First-principles data

PET-OMAD-S (machine-learned potential) run on Sc₂CuGa [P4/mmm] finished: mean atomic volume = 17 Å³ per atom
HLE17 run on CdZn3S3Se [Pmm2] finished: electron band mass = 0.21 m_0
vdW-DF2 run on Mg₆Se₄TeS [Cm] finished: calculated VBM–CBM gap = 1.9 eV
PET-OMAD-S (machine-learned potential) run on LaPt₃B [Pm3̄m] finished: ΔE_f = -0.6 eV per atom
DFT-HSE06 run on BaSb₂O₆ [P4/mmm], -1% biaxial strain in the (001) plane finished: min. optical phonon freq. at Γ (imag. as negative) = 125.4 cm^-1
DFT-PBEsol run on PdSnS₂ [R3̄m] finished: min. optical phonon freq. at Γ (imag. as negative) = 97.04 cm^-1
GW (G0W0@r2SCAN) run on Tl₂In₂Br₅Cl [P1] finished: calculated VBM–CBM gap = 2.6 eV
GFN1-xTB (tight binding) run on Ga₃AlBP₅ [R3m] finished: G_H = 38.66 GPa, isotropic Young's modulus in the Voigt–Reuss–Hill (VRH) scheme = 99.91 GPa, elastic tensor component C11 = 129.6 GPa, elastic tensor component C12 = 61.56 GPa, elastic tensor component C13 = 43.88 GPa, elastic tensor component C33 = 164.3 GPa
HISS+SOC run on Ti₂TaNbGe₂ [P4̄m2], on the lattice of Sc2TaNbGe2 finished: DOS near E_F (about ±0.2 eV) = 0.550 states/eV per atom
DFT-PBEsol run on Rb₃BAs₂ [C2/c] finished: min. optical phonon freq. at Γ (imag. as negative) = 43.50 cm^-1
OFR2 run on In₂Ga₂Al₃P₇ [R3m] finished: calculated smallest valence-to-conduction band gap at the same k-point = 1.179 eV
DFT-PBEsol run on ScZnPO [R-3m] finished: min. optical phonon freq. at Γ (imag. as negative) = 100.0 cm^-1
DFT-PBEsol run on ZrTiPt₂Si₂ [P4̄m2], -4.5% biaxial strain in the (001) plane, other dimensions held finished: calculated VBM–CBM gap = 1.0 eV
rVV10 run on Pt₃SeS₅ [P3m1] finished: min. optical phonon freq. at Γ (imag. as negative) = 29.43 cm^-1
DFT-HSE06 run on Ni₂AuPb [P4/mmm] (remark: without LO-TO splitting) finished: highest-frequency Γ mode without LO–TO splitting = 187 cm^-1
rVV10 run on AlBiSe [P2₁/m], +1.2% uniaxial strain along [010] finished: mean atomic volume = 31 Å³ per atom
DFT-r2SCAN run on Mg₃Ir₂PtIn₃ [P6̄2m] finished: DOS near E_F (about ±0.2 eV) = 0.414 states/eV per atom
mBEEF run on GaAl₃N₃P [Amm2], -0.5% uniaxial strain along [010] (remark: doubtful: the gap is so narrow that the bands may be crossed or inverted) finished: calculated smallest valence-to-conduction band gap at the same k-point = 0.070 eV
DFT-r2SCAN run on MgBeZn2O4 [I-42m] finished: mean atomic volume = 10 Å³ per atom
DFT-r2SCAN run on InAu₂AsTe₄ [P1] finished: mean atomic volume = 33 Å³ per atom
DFT-r2SCAN run on Sn₄PbTe₅ [I4] finished: ΔE_f = -0.3 eV per atom
HISS run on Ta₂MoCO₂ [Pm] finished: calculated VBM–CBM gap = 0.0 eV
DFT-HSE06 run on Ca₂SnSe₃ [P3̄m1], on the lattice of Ca2SnS3 finished: calculated smallest valence-to-conduction band gap at the same k-point = 1.729 eV
optB88-vdW run on YRhBC [P4/nmm] finished: calculated VBM–CBM gap = 0.0 eV